First-principles data

## two-atom system of uncharged N and Cd in free space, lowest-lying state found, unrestricted orbitals
scalar-relativistic r2SCAN results
net number of unpaired spins (0.45 Å apart): 1
net number of unpaired spins (0.5 Å apart): 1
net number of unpaired spins (0.6 Å apart): 1
net number of unpaired spins (0.7 Å apart): 1
net number of unpaired spins (0.8 Å apart): 1
net number of unpaired spins (0.9 Å apart): 1

## clean TiN(100) slab versus an a-Si3N4 slab with mixed termination (4.3 NH2 + 4.3 NH per nm²), initial uptake of RuO4 after the inhibitor pyrrole (100 Pa; a full layer wherever it stays), precursor supplied at 10 Pa
transition-state theory on optB88-vdW//r2SCAN+rVV10 (no better than guessing on published processes) results
remark: r2SCAN+rVV10 missed its lab check on sticking probabilities; first steps on ideal surfaces, not a film's selectivity; one patch of a glass that a learned potential made; the slab has a lower form; this approach missed its lab check on selectivity; uptake on Si3N4 is rough; uptake on TiN(100) may be too high
log10 of the uptake rate on TiN(100) over that on Si3N4 (150 °C): 7.9
log10 of the uptake rate on TiN(100) over that on Si3N4 (250 °C): 7.3

## splitting of chemisorbed CH3CHCH2N(CH3)CH3 into adsorbed CH3N(CH3)CH2CHCH2 and a hydrogen adatom on Al-terminated θ-CuAl2(001)
r2SCAN+rVV10//rev-vdW-DF2 results
remark: not checked against measurements
reaction energy (each species adsorbed separately): 0.53 eV

## tBuOH adsorbed on amorphous SiO2 with 4.1 OH per nm², intact molecule, surface coverage 0.69 nm^-2
r2SCAN+rVV10 results
remark: one small patch, and a learned potential made the glass; the surface is metastable, as it has a lower form
net Bader charge on the adsorbate: 0.07 e
vacuum level shift on adsorption: 0.12 eV